First-principles data

1. Ta2NbRh2Co7 (P4mm), point defect Ta(Nb)^{×}, 48 atoms per supercell: DFT-PBEsol density of electronic states g(E) within roughly 0.4 eV on either side of the Fermi level 0.997 states/eV per atom
2. MnPtSe4 (C2/m), sheet, 2 layers: DFT (LDA) (remark: not the ground state) largest local spin magnetic moment μ_spin 2.927 Bohr magnetons